DFT results

Crystal  Space group  Theory  E_form [eV atom⁻¹]
silver aluminum disulfide (AgAlS2)  P3m1  r2SCAN+rVV10  -0.9
Zn2Cd4Pm  I4/mmm  r2SCAN meta-GGA  -0.1